First-principles data

formula  space group  system  method  remark  result  lab value
La₂Fe₂SiGe₃  Cm  -  HSE06 hybrid DFT  doubtful: it includes the strain energy of another functional's geometry  energy relative to the Pm order 35.09 meV/atom  -
LiVTe₂  P6̄m2  -  DFT-LDA  -  computed band gap 0.00 eV  -
brownmillerite Sr₂Fe₂O₅  Pbcm  +0.8% [010] uniaxial strain  r2SCAN meta-GGA  -  magnetic moment 1.06 μB per atom  -
CdZnTe₂  R3m  -1% isotropic strain within the (0001) plane  DFT (PBEsol)  -  lattice constant a 4.377 Å; lattice constant c 21.96 Å; density 5.921 g/cm³; mean distance to the nearest neighbour 2.662 Å; shortest distance from Cd to its first shell of neighbours 2.755 Å; longest distance from Cd to its first shell of neighbours 2.784 Å  -
Rh₂Al₃  P3̄m1  -  TM  -  density of states within about 0.2 eV of the Fermi level 0.576 states/eV per atom  -
CaZrSe₃  Pnma  -  GLLB-SC  -  electron effective mass 0.58 electron masses  -
ZrTaCSn  P63mc  -  r2SCAN meta-GGA  -  density of states within about 0.4 eV of the Fermi level 0.444 states/eV per atom  -
Cu2STe  R3m  at 1.5 GPa  MACE-MPA-0 (machine-learned potential)  -  volume 20.9 Å³ per atom  -
CmS₂  P2₁/m  -1.6% [001] uniaxial strain  DFT (PBEsol)  -  highest zone-centre vibration of the computed cell 306.8 cm⁻¹; largest spin moment on one atom 6.528 μB; energy relative to the unstrained cell 2.162 meV/atom; uniaxial stress, positive in tension -2.260 GPa  -
wurtzite-stannite Cu₂ZnSiSe₄  -  -1% isotropic strain within the (010) plane  HSE06 hybrid DFT  -  computed smallest direct gap 1.783 eV; energy relative to the unstrained cell 1.734 meV/atom; mean in-plane stress, positive in tension -1.284 GPa  unstrained Cu2ZnSiSe4 (wurtz-stannite, Pmn21): smallest direct gap 2.35 eV (300 K)
VTaNbN₃  P3m1  -  PET-OMat-S (machine-learned potential)  -  shear modulus (Hill average) 96.53 GPa; Young's modulus (Hill average) 259.8 GPa; elastic constant C11 411.1 GPa; elastic constant C12 188.7 GPa; elastic constant C13 245.1 GPa; elastic constant C33 342.2 GPa  -
MgZnSe₂  R3m  biaxially strained by +2.4% in the (101̄0) plane, cell otherwise fixed  GW (G0W0 from PBEsol)  -  computed smallest direct gap 2.413 eV  -
MgCdHgSe₃  C222₁  keeping the MgCdHgS₃ lattice  r2SCAN meta-GGA  -  elastic Debye temperature 172.5 K  -
LaFe₇O₁₂  Im3̄  -  DFT (PBEsol)  -  magnetic moment 0.65 μB per atom  -
TiNbSi₄  F222  -2.4% [010] uniaxial strain  r2SCAN meta-GGA  -  volume 14.0 Å³ per atom  -
YFe₂Ge₂  I4/mmm  +0.75% isotropic strain within the (001) plane  MVS  -  magnetic moment 0.98 μB per atom  -
TaNb₂WCo₈  P3m1  -  PBEsol+DMFT  -  largest lasting moment of a d shell in the paramagnet 0.313 μB; largest instantaneous moment of a d shell 1.750 μB; mass enhancement of the quasiparticles 1.386  -
Ba₃In₂O₅Se  P4/mmm  -  SevenNet-0 (machine-learned potential)  -  formation energy -2.08 eV per atom  -
MoSeTe  Cm  -0.5% isotropic strain within the (100) plane  r2SCAN+rVV10  doubtful  electron effective mass 0.77 electron masses  -
Zn₂Si  Fm3̄m  -  r2SCAN meta-GGA  -  density 5.302 g/cm³; mean distance to the nearest neighbour 2.528 Å; lattice constant a 5.838 Å; mean distance from the Zn site to its 4 nearest neighbours 2.528 Å  -
V₃Mo₃Si₂  R32  +3.6% shear, axes [11̄00] and [0001]  PET-MAD-S 1.6 (machine-learned potential)  -  energy relative to the unstrained cell 7.727 meV/atom; shear stress 5.120 GPa  -
NiFe₃O₆  Cmmm  -3% [001] uniaxial strain  DFT (PBEsol)  doubtful  volume 9.3 Å³ per atom  -
Sc₆IrCo₅  Cmmm  +3% [001] uniaxial strain  r2SCAN meta-GGA  -  magnetic moment 0.12 μB per atom  -
Ag₂SiSSe₂  Cmc2₁  -  r2SCAN meta-GGA  -  volume 23.3 Å³ per atom  -
SnZrVS₆  P3m1  -  r2SCAN+rVV10  -  magnetic moment 0.11 μB per atom  -
AgGaS₂  R3̄m  +0.75% shear, axes [112̄0] and [11̄00]  HSE06 hybrid DFT  doubtful  hole mass (harmonic mean over directions) 0.558 m_e  -
TiGeO₄  I4̄  +0.75% isotropic strain within the (001) plane  HSE06 hybrid DFT  -  computed band gap 6.22 eV  -
K₂MoOCl₅  I4mm  -1% [100] uniaxial strain  r2SCAN meta-GGA  -  magnetic moment 0.11 μB per atom  -
In₂TaNbO₈  P2  -  LAK  doubtful  hole mass (harmonic mean over directions) 2.099 m_e  -
CsCl-type SrTe  Pm3̄m  at 1 GPa  PET-MAD-S 1.6 (machine-learned potential)  -  volume 32.9 Å³ per atom  -
In3TiCu2O6  C2/m  -  DFT (PBEsol)  -  density of states within about 0.4 eV of the Fermi level 0.278 states/eV per atom  -
CaCuO2  Cmmm  +1.5% biaxial strain in the (010) plane  MACE-MPA-0 (machine-learned potential)  -  energy relative to the unstrained cell 4.594 meV/atom; mean in-plane stress, positive in tension 3.961 GPa  -